First-principles data

Pd5ZnP (space group P4/mmm), neutral Pd interstitial, 28-atom cell / r2SCAN / largest displacement of a host atom 0.155 Å